Calculated properties

crystal, system, method, remark, "log₁₀ of the reaction probability per gas-surface collision at 300 °C, without blocking by the layer"
reaction MoCp(CO)2(NO)* → Mo(CO)2(NO)* + (Cp)* on Mo(110) precovered with 1.7 (Cp) per nm², lateral cell area: 1.75 nm², harmonic transition-state theory on optB88-vdW//rev-vdW-DF2, "the same calculation in rev-vdW-DF2 missed its lab check on clean surfaces' barriers; the barrier may be too high, as the path starts above the reactants' lowest state; may be too fast, as any rise to the separated fragments isn't counted", 0.0
splitting of adsorbed O₂ into 2 adsorbed oxygen atoms on the ruthenium (0001) surface carrying 1.9 cyclopentadienyl groups per square nanometer, lateral cell area: 1.59 nm², harmonic transition-state theory on r2SCAN+rVV10//rev-vdW-DF2, the same calculation in rev-vdW-DF2 missed its lab check on clean surfaces' barriers; any barrier to entering the layer is left out; the saddle is mainly another motion than the bond's breaking, 0.0